DFT-PBEsol run on monoclinic ordered Hf0.6Zr0.4N in C2/m, No. 12, -2.4% [001] uniaxial strain finished: density of states at the Fermi level = 0.293 states/eV per atom
DFT (LDA) run on orthorhombic ordered AuBr0.5I0.5 in Amm2, No. 38, at the lattice parameters of Au2ClI finished: density of states at the Fermi level = 0.067 states/eV per atom
PW91 run on cubic tetranickel nitride finished: density of states at the Fermi level = 1.590 states/eV per atom
optB86b-vdW run on WC-type tantalum nitride finished: density of states at the Fermi level = 0.032 states/eV per atom, energy relative to the P-62m structure = 0.92 meV/atom
DFT-PBEsol run on monoclinic PtCo3GeSi3 in Pm, No. 6, under biaxial strain of +2.4% in the (001) plane finished: density of states at the Fermi level = 0.412 states/eV per atom
DFT-PBEsol run on hexagonal gallium arsenide in P6_3/mmc, No. 194 finished: density of states at the Fermi level = 0.406 states/eV per atom
DFT-PBE run on orthorhombic PdAuSn8 in C222, No. 21, at 2 gigapascals (remark: doubtful) finished: density of states at the Fermi level = 0.452 states/eV per atom
DFT-r2SCAN run on PbGe in F-43m finished: density of states at the Fermi level = 0.140 states/eV per atom
DFT-PBEsol run on NiS in Fm-3m, -0.5% biaxial strain in the (001) plane finished: density of states at the Fermi level = 0.641 states/eV per atom, mean Fermi velocity = 7.053 10⁵ m/s, energy relative to the unstrained cell = 0.736 meV/atom, mean in-plane stress, positive in tension = -1.751 GPa
DFT-PBE run on CuNi2I6, sheet (remark: doubtful) finished: density of states at the Fermi level = 0.610 states/eV per atom, spin polarisation near the Fermi level = 38.05 %
DFT-PBE run on triclinic CaZrC4 in P-1, No. 2, (001) plane strained biaxially by +3.6%, remaining dimensions unchanged finished: density of states at the Fermi level = 0.297 states/eV per atom, energy relative to the unstrained cell = 25.56 meV/atom, mean in-plane stress, positive in tension = 7.755 GPa
rev-vdW-DF2 run on trigonal TiSSe in P-3m1, No. 164 finished: density of states at the Fermi level = 0.206 states/eV per atom, shear modulus (Hill average) = 18.92 GPa, Young's modulus (Hill average) = 49.40 GPa, elastic constant C11 = 134.0 GPa, elastic constant C12 = 45.71 GPa, elastic constant C13 = 15.87 GPa
DFT-PBEsol run on CaF2-type cobalt disilicide finished: density of states at the Fermi level = 0.338 states/eV per atom, mean Fermi velocity = 7.556 10⁵ m/s, shear modulus (Hill average) = 73.20 GPa, Young's modulus (Hill average) = 195.1 GPa, elastic constant C11 = 262.0 GPa, elastic constant C12 = 160.8 GPa; vs experiment: Young's modulus 160 GPa, C11 225 GPa (single crystal, 298 K, ultrasonic), C12 138 GPa (single crystal, 298 K, ultrasonic)
rSCAN run on cubic AlVRe2 in F-43m, No. 216, +3% [001] uniaxial strain finished: density of states at the Fermi level = 0.863 states/eV per atom, mean Fermi velocity = 3.942 10⁵ m/s
PBE+D3(BJ) run on monoclinic ordered Ga2Se1.5Te1.5 in Cm, No. 8 finished: density of states at the Fermi level = 0.264 states/eV per atom
DFT-PBE run on aluminum finished: density of states at the Fermi level = 0.417 states/eV per atom, mean Fermi velocity = 14.37 10⁵ m/s
DFT-PBEsol run on In in Im-3m finished: density of states at the Fermi level = 0.466 states/eV per atom
rVV10 run on WNbS2Te2 in P3m1, -3% uniaxial strain along [11-20] finished: density of states at the Fermi level = 0.877 states/eV per atom, energy relative to the unstrained cell = 8.662 meV/atom, uniaxial stress, positive in tension = -3.953 GPa
DFT-PBE run on tetragonal rutile vanadium dioxide finished: density of states at the Fermi level = 0.456 states/eV per atom, spin polarisation near the Fermi level = 96.83 %, largest spin moment on one atom = 0.907 μB
DFT-PBE run on tetragonal Pb2ZrRuO6 in P4/mmm, No. 123 finished: density of states at the Fermi level = 0.321 states/eV per atom, spin polarisation near the Fermi level = -59.70 %
DFT-r2SCAN run on trigonal GaAlNAs in P3m1, No. 156, (0001) plane strained biaxially by -3%, remaining dimensions unchanged (remark: doubtful) finished: density of states at the Fermi level = 0.114 states/eV per atom, energy relative to the unstrained cell = 22.32 meV/atom
PW91 run on WC-type vanadium nitride finished: density of states at the Fermi level = 0.140 states/eV per atom
DFT (LDA) run on orthorhombic tantalum disilicide in Cmcm, No. 63 finished: density of states at the Fermi level = 0.439 states/eV per atom
DFT-r2SCAN run on cubic Laves phase HfCr2 finished: density of states at the Fermi level = 0.541 states/eV per atom
DFT (LDA) run on orthorhombic Nb2S5 in Cmmm, No. 65 finished: density of states at the Fermi level = 0.629 states/eV per atom
DFT-PBE run on tetragonal BaSnO2S in P4/mmm, No. 123, at 5 gigapascals finished: density of states at the Fermi level = 0.110 states/eV per atom
DFT-PBEsol run on LuNbC2 in R-3m finished: density of states at the Fermi level = 0.167 states/eV per atom, mean Fermi velocity = 5.214 10⁵ m/s
DFT-PBE run on tetragonal YInN2 in P4/mmm, No. 123, (001) plane strained biaxially by +2%, remaining dimensions unchanged finished: density of states at the Fermi level = 0.046 states/eV per atom, energy relative to the unstrained cell = 11.15 meV/atom, mean in-plane stress, positive in tension = 6.261 GPa
WC run on trigonal FeMoPSb in P3m1, No. 156, at the lattice parameters of FeMoPAs finished: density of states at the Fermi level = 0.558 states/eV per atom, mean Fermi velocity = 2.929 10⁵ m/s
DFT-PBE run on tetragonal Ba2NbZrO6 in P4/mmm, No. 123 finished: density of states at the Fermi level = 0.222 states/eV per atom
rev-vdW-DF2 run on trigonal hafnium trichloride in P-31m, No. 162 finished: density of states at the Fermi level = 0.745 states/eV per atom
DFT-PBE run on VB in Fm-3m finished: density of states at the Fermi level = 0.257 states/eV per atom, mean Fermi velocity = 4.367 10⁵ m/s